Compound  Space group  Theory  Result
CsAlP2Se7  C2  r²SCAN+rVV10  E_hull 0.0 meV per atom; cohesion energy 3.34 eV per atom; D_calc 4.07 g/cc
BaAgGaGe2  I-4m2  r2SCAN meta-GGA  ⟨ε2^inter⟩ (800–2500 nm) 32
Ca2ZrTiSi2O10  P-1  r2SCAN meta-GGA  average electron effective mass 6.10 m0
Mg8La  I4/mmm, no. 139  r2SCAN meta-GGA  ωp 4.08 eV; square root of the mean-square Fermi velocity 7.47 ×10⁵ m/s; resistivity–mean free path product (ρλ) 24.2 ×10⁻¹⁶ Ω m²; minimum plasma energy ħω_p 3.48 eV; largest intraband plasma frequency 5.08 eV; electrical resistivity times electron mean free path (ρ·λ) for transport along the best axis 15.5 ×10⁻¹⁶ Ω m²
GaPt2Zr2  C2/c, no. 15  r2SCAN meta-GGA  unscreened intraband plasma energy 2.68 eV; minimum unscreened plasma energy over polarizations 2.41 eV; lowest plasmon energy 14.58 eV; localised surface plasmon Q factor (−ε1/ε2) for 633 nm light 0.15; solar energy absorption of an opaque layer 43 %; daylight transmission at 10 nm thickness 26 %
Sr3Ba4  P6/mmm, no. 191  r2SCAN meta-GGA  DOS at the Fermi level 0.84 per eV per atom
In3Au4Ba  P4/mmm, no. 123  r2SCAN meta-GGA  cell volume per atom 25.4 Å3/atom
Bi3Pd4Sr2As  P-4m2, no. 115  r2SCAN meta-GGA  DOS at the Fermi level 0.46 per eV per atom
In2CoY  Cmcm, no. 63  r2SCAN meta-GGA  shortest Co–In bond length 2.69 Å; shortest Y–Co bond length 3.06 Å
C30H46  P-1, no. 2  r²SCAN+rVV10 shifted to the HSE06 gap  RI at 589 nm (vibration direction 36° from a) 1.62; real part of the refractive index at 589 nm with the electric field 40° off the b axis 1.71; principal index of refraction at λ = 589 nm with vibration direction 23° from c 1.74
K3Zr(SO4)F5·H2O  P21/c, no. 14  r2SCAN meta-GGA  E_hull 2 meV per atom; cohesion energy 4.64 eV per atom; D_calc 2.85 g/cc
RaNb2F11  Ibam  r2SCAN meta-GGA  magnetization M 0.07 Bohr magnetons per atom
TiCr4RbSe8  C2/m, no. 12  r2SCAN meta-GGA  Bader volume averaged over Rb sites 27.9 Å³; Bader volume averaged over Cr sites 10.8 Å³; Bader volume averaged over Ti sites 10.1 Å³; Bader volume averaged over Se sites 28.7 Å³
W5VTa4  P4/mmm, no. 123  r2SCAN meta-GGA  CIELAB lightness L* 77; color coordinate a* 1; color parameter b* 0.00; chroma (C*ab) 1
W6V5Nb  Immm, no. 71  r2SCAN meta-GGA  mean atoms-in-molecules (AIM) charge on Nb 0.57 e; mean atoms-in-molecules (AIM) charge on V 0.75 e; mean atoms-in-molecules (AIM) charge on W -0.72 e
FeKGe2O6  C2/c, no. 15  r²SCAN+U  effective mass of electrons at an angle of 13° to the normal of the (100) plane 22 m0; electron effective mass at 13° from the c axis 48 m0
Nb2RbPSe10  Pc, no. 7  r²SCAN+rVV10  rate of change of the band gap with pressure -52.3 meV/GPa; calculated change in band gap per unit volumetric strain 1.02 eV; calculated change in the smallest direct energy gap per unit volumetric strain 0.88 eV; modulus of hydrostatic compression 19.4 GPa
Al7AgCa2  P4mm, no. 99  r2SCAN meta-GGA  DOS at the Fermi level 0.23 per eV per atom
TcNaK2O4  I-4, no. 82  r2SCAN meta-GGA  effective hole mass parallel to the ab plane 13 m0; m*h,∥c 6.1 m0
K3Sr2PuO6  C2/m  HSE06 hybrid DFT  calculated minimum direct band gap 3.18 eV
SnZn2O4  Cmmm, no. 65  r²SCAN + spin-orbit coupling  magnitude of the valence-band spin splitting 0.00 meV; VB spin-splitting coefficient α 0.00 eV Å; energy separation of the spin-split conduction bands 0.00 meV; spin-splitting coefficient αCB 0.00 eV Å
AmCoO3  C2/m, no. 12  HSE06 hybrid DFT  largest absolute integrated magnetization in any Am atomic sphere 5.46 μB
GaIn8Ag2  C2/m, no. 12  r2SCAN meta-GGA  shortest In–Ga bond length 2.80 Å; minimum Ag–Ag interatomic distance 2.87 Å; shortest Ag–In bond length 2.89 Å
U2CeK3O9  P3m1, no. 156  HSE06 hybrid DFT  calculated minimum direct band gap 2.85 eV